Simulation summary

Within hybrid DFT (HSE06), IrBrCl2 [C2/m] is found to have a calculated band gap energy Eg of the free-standing monolayer of 3.33 eV. The interchange of one Pt atom and one Si atom in CaPtSi₃ [I4mm] (charge: 0) was studied in DFT (r2SCAN), where its E_f (close antisite pair) equals 0.53 eV. A (010)-oriented surface of CdBeTe₂ [Pmc2₁] (Te termination above Be) was studied in r2SCAN+rVV10, where its specific surface energy equals 0.41 J m-2. Interstitial F next to interstitial O in zinc-blende SiGe [F-43m] (an ordered alloy) was studied in hybrid DFT (HSE06), where its net spin moment at charge +1 equals 0 Bohr magnetons and its net spin moment at charge -1 equals 0 Bohr magnetons. A (131)-oriented surface of Y₆Bi₅Se [C2/m] (Y₆Bi₅Se termination above Y₆Bi₅Se) was studied in r2SCAN+rVV10, where its mean of the two principal surface stresses (tension positive) equals 1.3 N/m. A nearest-neighbor Sn_Ga–Vac_O pair in InGaZnO₄ [P2/m] (atomically ordered alloy) was studied in DFT (r2SCAN), where its (3+/1+) transition level above the valence band equals 0.09 eV. Within hybrid DFT (HSE06), S_F in Hg₂(AsO₄)F [C2/c] is found to have a (2+/1+) double donor level above the valence band of 0.30 eV, a (2+/1+) double donor level below the conduction band of 1.91 eV, a (1+/1−) transition level above the valence band of 1.31 eV and a (1+/1−) transition level below the conduction band of 0.90 eV. Neutral Vac_Co in TiCoP [Pnma] (Co-rich) was studied in DFT (r2SCAN), where its ΔEf without atomic relaxation equals 1.58 eV and its net moment change equals 0.0 Bohr magnetons. S_F in AgSbF₆ [Ia3̄] (in the growth limit that most favours this defect) was studied in r2SCAN with HSE06 band edges (remark: further charges may be stable), where its defect formation enthalpy with the Fermi energy at midgap equals 1.53 eV. A (101̄0)-oriented surface of Zr₅Sn₃B [P6₃/mcm] (Sn termination above Zr) was studied in DFT (r2SCAN), where its surface relaxation Δz of the outer Sn atoms (relative to the slab center, outward positive) equals 0.03 Å. Within r2SCAN+rVV10 with HSE06 band edges, Se on W's site in 3R-WSe2 [R3m] is found to have a no. of unpaired electrons for defect charge +1 of 1, a no. of unpaired electrons for defect charge 0 of 0.00, a no. of unpaired electrons for defect charge -1 of 1 and a no. of unpaired electrons for defect charge -2 of 0.00. Within r2SCAN with HSE06 band edges, Ag vacancy in La2Ag2O2TeSe [P4mm] (in the growth that favours it most) (remark: further charges may be stable) is found to have a defect formation enthalpy with the Fermi energy at midgap of -0.32 eV. Within hybrid DFT (HSE06), a randomly mixed alloy of Sr₆YMn₀.₅Sc₀.₅(BO₃)₆ [P1̄] is found to have a calculated band gap Eg of 3.02 eV. Within DFT (r2SCAN), a random alloy of IrAs2.25Sb0.75 [Im-3] is found to have an E_form of -0.42 eV atom⁻¹. Hᵢ in columbite-type ZnV₂O₆ was studied in r2SCAN with HSE06 band edges, where its no. of unpaired electrons for defect charge +1 equals 0.00 and its no. of unpaired electrons for defect charge 0 equals 1. A (101̄0)-oriented surface of BaSrPd₂P₂ [P3̄m1] (a half layer of BaSr termination above PdP) was studied in DFT (r2SCAN), where its mean of the two principal surface stresses (tension positive) equals 0.5 N/m. Within r2SCAN+rVV10 with HSE06 band edges, Vac_Te in CaAgSbTe₃ [P2₁/m] (2e site (0.74, 0.25, 0.99)) (remark: further charges may be stable) is found to have a (2+/0) transition level above the valence band of 0.37 eV and a (2+/0) transition level below the conduction band of 0.85 eV. Within r2SCAN+U, a (112̄3)-oriented surface of BiCr₃(BO₃)₄ [R32] (a half layer of O termination above a half layer of Cr, B, 2 O (out of 3 O), a half layer of O, O, a half layer of B, Cr, 2 O, 2 O, B (out of BO) and 2 Cr, from the bulk band edges) is found to have an ionization energy of 6.17 eV. Within r2SCAN with HSE06 band edges, F vacancy in SrZnF4 [I41/a] (in the growth that favours it most) (remark: further charges may be stable) is found to have a defect formation energy at the valence band maximum (q = +1) of -4.03 eV, a defect formation energy at the valence band maximum (q = 0) of 1.93 eV and a defect formation energy at the valence band maximum (q = -1) of 7.86 eV. The (100) surface of VFe [Pm-3m] (ending in V over Fe) was studied in DFT (r2SCAN), where its work function equals 3.66 eV. A (001)-oriented surface of ZnInGaTe₃S [P1] (a half layer of Ga termination above Te, from the bulk band edges) was studied in r2SCAN+rVV10, where its CBM depth below vacuum equals 4.34 eV. Within DFT (r2SCAN), a (101)-oriented surface of Hf₃B₄ [Immm] (B termination above Hf and B and, on the other side, Hf termination above B and B) is found to have a surface energy γ̄ (mean of top and bottom surfaces) of 3.33 J m-2 and a mean tensile surface stress averaged over in-plane directions of 4.2 N/m. A nearest-neighbor Al_Zr–N_O pair in monoclinic ZrO₂ [P2₁/c] was studied in PBE0, where its (3+/2+) triple donor level above the valence band equals 2.09 eV. A (210)-oriented surface of Mg₄(CN₂)N₂ [Pnma] (Mg termination above 2 N) was studied in DFT (r2SCAN), where its height of occupied surface states above the valence-band maximum (VBM) equals 0.10 eV, its lowest empty surface level below the bottom of the conduction band equals 0.43 eV and its mean of the two principal surface stresses (tension positive) equals 0.1 N/m. A nearest-neighbor O_As–Te_As pair in zinc-blende GaAs [F4̄3m] was studied in hybrid DFT (HSE06) (remark: the host may rearrange around O_As–Te_As(0)), where its net spin moment at charge 0 equals 0 Bohr magnetons. Within DD-RSH-CAM, Y_Si in alpha-Si₃N₄ [P31c] (6c lattice site at (0.08, 0.51, 0) in reduced coordinates) is found to have a zero-phonon line for electron capture in charge state 0 of 5.16 eV, a Franck–Condon shift for electron capture at charge 0 of 2.02 eV, a free-to-bound emission peak (radiative electron capture, initial q = 0) of 3.15 eV and a PL FWHM (300 K, electron capture, initial charge 0) of 0.92 eV. Within r2SCAN+U+rVV10, the (114) surface of K4W2OCl10 [I4/mmm] (ending in 2 Cl (out of OCl4) over Cl, WCl2, 4 K, WCl2, Cl and OCl4, from the bulk band edges) is found to have a CBM depth below vacuum of 4.53 eV. A (001)-oriented surface of Dy₂Ni₂Al [Immm] (Dy termination above Ni₂Al) was studied in DFT (r2SCAN), where its mean of the two principal surface stresses (tension positive) equals 3.0 N/m. Within hybrid DFT (HSE06), a (213̄4)-oriented surface of Y₃IrO₆ [R3̄] (YO₂ termination above YIrO₂, from the bulk band edges) is found to have a CBM depth below vacuum of 0.53 eV. Within r2SCAN with HSE06 band edges, Co_Sn in rutile SnO₂ [P4₂/mnm] (remark: further charges may be stable) is found to have a PL FWHM (300 K, electron capture, initial charge +1) of 0.48 eV. Tm_Nb in Nb₂MoO₈ [P1] (1a (0.37, 0.13, 0.26)) was studied in hybrid DFT (HSE06) (remark: 4f levels left out), where its (2+/1+) double donor level above the valence band equals 0.52 eV and its (2+/1+) double donor level below the conduction band equals 2.78 eV. Within DFT (r2SCAN), a (010)-oriented surface of Zr₃O₃N₂ [Cm] (Zr₃O₃N₂ termination above Zr₃O₃N₂) is found to have a calculated Eg(surface) of 2.53 eV.